First-principles data

wurtzite GaN (#186), point defect Ta_i, M_tot = 1 μ_B at q = +4, M_tot = 0 μ_B at q = +3, metastable state at q = +3 by DD-r2SCAN + one-dimensional multiphonon theory with HSE06 coupling (remark: the same atoms are lower as another defect; an unsure charge correction; other routes probably dominate; such values missed their lab check badly, and real capture can be far faster) → direct multiphonon capture cross-section at 300 K (electron capture at charge +4) 5.3e-20 cm²
monoclinic HfO2 (#14), H_i-Y_Hf pair, M_tot = 1 μ_B at q = -1, M_tot = 0 μ_B at q = -2, metastable state at q = -1 by r2SCAN + one-dimensional multiphonon theory with HSE06 coupling (remark: one charge is never the lowest (negative U); the pair isn't bound at some charges; depends on where the coupling is taken; such values missed their lab check badly, and real capture can be far faster) → direct multiphonon capture cross-section at 300 K (electron capture at charge -1) 2.7e-17 cm²
4H-SiC (P63mc), Ga on Si's site next to a vacancy of Si, on the hexagonal site of Si and the hexagonal site of Si, net spin 2 μB at charge -1 and 3 μB at charge -2 by HSE06 + one-dimensional multiphonon theory (remark: the same atoms are lower as another defect; the spin is unsure; may be a broken-symmetry spin state; the pair isn't bound at some charges; other routes probably dominate; such values missed their lab check badly, and real capture can be far faster) → direct multiphonon capture cross-section at 300 K (hole capture at charge -2) 3.4e-23 cm², direct multiphonon capture cross-section at 150 K (hole capture at charge -2) 3.3e-23 cm², direct multiphonon capture cross-section at 450 K (hole capture at charge -2) 7.1e-23 cm², direct multiphonon capture coefficient at 300 K (hole capture at charge -2) 3.1e-16 cm³/s, activation energy of the capture cross-section near 300 K (hole capture at charge -2) 0.03 eV
wurtzite ZnO (P63mc), N on O's site next to a vacancy of Zn, net spin 0 μB at charge +3 and 1 μB at charge +2, in a metastable form at charge +2 by r2SCAN + one-dimensional multiphonon theory with HSE06 coupling (remark: it has rearranged away from the named sites; the same atoms are lower as another defect; one charge is never the lowest (negative U); from an extrapolated curve; such values missed their lab check badly, and real capture can be far faster) → direct multiphonon capture cross-section at 300 K (electron capture at charge +3) 8.4e-15 cm²
rutile SnO2, point defect C_O, magnetic moment 0 μB in charge state +4 and 1 μB in charge state +3, metastable configuration in charge states +4 and +3 by HSE06 + one-dimensional multiphonon theory (remark: it has rearranged away from the named sites; one charge is never the lowest (negative U); the same atoms are lower as another defect; from an extrapolated curve; such values missed their lab check badly, and real capture can be far faster) → direct multiphonon capture cross-section at 300 K (electron capture at charge +4) 6.3e-14 cm², direct multiphonon capture cross-section at 150 K (electron capture at charge +4) 1.2e-13 cm², direct multiphonon capture cross-section at 450 K (electron capture at charge +4) 4.3e-14 cm², direct multiphonon capture coefficient at 300 K (electron capture at charge +4) 1.5e-06 cm³/s, activation energy of the capture cross-section near 300 K (electron capture at charge +4) -0.02 eV
hexagonal BN, point defect O_N, total magnetic moment 0 μB for q = +1 and 1 μB for q = 0 by HSE06 + one-dimensional multiphonon theory (remark: the carrier changes its orbital on the way; from an extrapolated curve; near or past the s-wave limit, so it only shows fast capture; such values missed their lab check badly, and real capture can be far faster) → direct multiphonon capture cross-section at 300 K (electron capture at charge +1) 8.4e-13 cm², direct multiphonon capture cross-section at 150 K (electron capture at charge +1) 1.7e-12 cm², direct multiphonon capture cross-section at 450 K (electron capture at charge +1) 5.4e-13 cm², direct multiphonon capture coefficient at 300 K (electron capture at charge +1) 9.1e-06 cm³/s, activation energy of the capture cross-section near 300 K (electron capture at charge +1) -0.03 eV
InGaZnO4 (indium gallium zinc oxide) (#10), N_O-Li_Zn pair, ordered cation arrangement, at the O site with 2 Ga and 2 Zn nearest neighbours, mean distance 2.03 Å, net magnetization 0 μB in charge state 0 and 1 μB in charge state -1, metastable structure in charge state 0 by HSE06 + one-dimensional multiphonon theory (remark: one charge is never the lowest (negative U); a lower electronic state was found; other routes probably dominate; near or past the s-wave limit, so it only shows fast capture; such values missed their lab check badly, and real capture can be far faster) → direct multiphonon capture cross-section at 300 K (hole capture at charge -1) 8e-15 cm², direct multiphonon capture cross-section at 150 K (hole capture at charge -1) 9.1e-15 cm², direct multiphonon capture cross-section at 450 K (hole capture at charge -1) 7.7e-15 cm², direct multiphonon capture coefficient at 300 K (hole capture at charge -1) 6.5e-08 cm³/s, activation energy of the capture cross-section near 300 K (hole capture at charge -1) 0.00 eV
β-Si3N4, Va_N-P_Si pair, N site surrounded by 3 Si atoms averaging 1.74 Å away, m_tot(q = -1) = 1 μB, m_tot(q = -2) = 0 μB by DD-r2SCAN + one-dimensional multiphonon theory with HSE06 coupling (remark: one charge is never the lowest (negative U); such values missed their lab check badly, and real capture can be far faster) → direct multiphonon capture cross-section at 300 K (electron capture at charge -1) 6.6e-18 cm²